## the reaction Rh(EtCp)(CO)2* + H* → Rh(CO)2* + EtCpH* on Rh(111), EtCpH: 1-ethylcyclopentadiene
harmonic transition-state theory on r2SCAN+rVV10//rev-vdW-DF2 results
remark: the same calculation in rev-vdW-DF2 missed its lab check on barriers; the path may rise further; only an estimate, as no saddle converged; the slab's lower magnetic state isn't used
log10 of the site-normalized forward rate constant in s⁻¹ at unit coverages, 200 °C: 1.1
log10 of the site-normalized forward rate constant in s⁻¹ at unit coverages, 300 °C: 3.3
log10 of the site-normalized forward rate constant in s⁻¹ at unit coverages, 400 °C: 4.7
base-10 logarithm of the per-site reverse rate constant in s⁻¹ at 300 °C and unit coverages: 2.4

## gaseous La(NHMe)2, name: bis(methylamido)lanthanum
ωB97M-V//ωB97X-D3(BJ) results
remark: not checked against measurements
adiabatic ionization potential with rearrangement of the cation: 4.56 eV

## atomic O adsorbed on bare tetragonal W2N(001), of the β-Mo2N type, coverage 0.68 per nm²
RPBE results
remark: the surface is metastable, as it has a lower form
shortest bond from adsorbate O to surface W: 1.73 Å

## amorphous In-Ga-Zn oxide (In:Ga:Zn = 1:2:1), nearest metal to an H on metal at an O vacancy holding one H (charge -1; with two electrons trapped on metals)
r2SCAN meta-GGA results
remark: such values missed their lab check; a learned potential made the glass; some sites may ionize in a larger cell; some sites aren't minima in HSE06; some sites include a lasting rearrangement of the glass; most sites are probably less stable than at charge +1
absolute ⁷¹Ga C_Q (mean of 8 sites where that metal is Ga): 22.5 MHz
lower end of the range of unsigned ⁷¹Ga quadrupole couplings C_Q at 8 such gallium sites: 9.6 MHz
largest magnitude of the ⁷¹Ga quadrupole coupling constant C_Q over 8 sites where the metal is Ga: 34.2 MHz
standard deviation (1σ) of the magnitude of the ⁷¹Ga quadrupolar coupling constant C_Q over 8 sites where that atom is Ga: 7.7 MHz